First-principles data

When the reaction InCH3(g) → InCH3* (adsorption of a growth species) on H-covered (0001) surface of AlN (θ(H) = 3/4, in-plane cell area 1.00 nm²) is calculated with r²SCAN+rVV10 (remark: not checked against measurements), the E_ads (negative for exothermic adsorption) is -2.74 eV.
We ran RPBE on rescaled rev-vdW-DF2 geometries on the atomic O adsorbate on the Ti(0001) slab (O at 1.9 at./nm², strongest binding site) (remark: the same calculation in rev-vdW-DF2 missed its lab check on pure metals; magnetic, but relaxed without spin) and found that its adsorption energy E_ad of oxygen with μ_O = E(H2O) − E(H2) (gas-phase molecules, E_ad < 0 exothermic) is -3.29 eV.